Calculated properties

an extra O atom in amorphous Cu50Ta50, mean over cells, most stable site half filled in equilibrium with ideal triplet O2 gas by RPBE on rescaled r2SCAN geometries (remark: not checked against measurements; the glass itself settled at a site, which makes this unsure; a most stable site has a host atom moved to another place, and a lower one may have been missed; a learned potential made the glass) => common logarithm of the gas pressure p (bar) at 25 °C -106.6, common logarithm of the gas pressure p (bar) at 100 °C -83.3, common logarithm of the gas pressure p (bar) at 400 °C -42.0